Simulation summary

Calculations on NbRh6Pt2 (space group C2/m) with r²SCAN yield a D(E$_F$) of 1.01 per eV per atom. Calculations on Sn2AsSe (space group I41/amd) with r2SCAN+rVV10 yield a D(E$_F$) of 0.35 per eV per atom. Calculations on Y$_2$Pd$_2$Ga$_3$ (space group C2/m, monoclinic) with r²SCAN yield a D(E$_F$) of 0.49 per eV per atom. Calculations on Nd2Mn3Cu9P7 (space group P-6) with r²SCAN yield a D(E$_F$) of 0.090 per eV per atom. With r²SCAN, we obtain for Hf$_6$MoPt (space group I4/mmm, tetragonal) a D(E$_F$) of 1.04 per eV per atom. Calculations on Ta$_3$V$_2$Ge$_3$ (space group P6$_3$/mcm, hexagonal) with r²SCAN yield a D(E$_F$) of 0.62 per eV per atom. With r²SCAN, we obtain for Pd$_{12}$Bi$_3$Sb (space group P4/mmm, tetragonal) a D(E$_F$) of 0.92 per eV per atom. With r²SCAN, we obtain for Nb$_2$CoAs (space group P2$_1$/m, monoclinic) a D(E$_F$) of 0.44 per eV per atom. With r²SCAN, we obtain for SrRh4Sb12 (space group Im-3) a D(E$_F$) of 0.49 per eV per atom. Calculations on Tb$_2$Mn$_3$Si$_5$ (space group P4/mnc, tetragonal) with r²SCAN yield a D(E$_F$) of 0.39 per eV per atom. With r²SCAN, we obtain for Pr$_2$Mn$_3$Cu$_9$P$_7$ (space group P$\bar{6}$, hexagonal) a D(E$_F$) of 0.090 per eV per atom. With r²SCAN, we obtain for SrMgAg$_2$Ge (space group Imm2, orthorhombic) a D(E$_F$) of 0.43 per eV per atom.